- BaAlGa2Si (I4mm): MS2 (remark: doubtful: it includes the strain energy of another functional's geometry) energy of mixing from BaGa3Si and BaAl3Si in the I4mm structure 14.38 meV/atom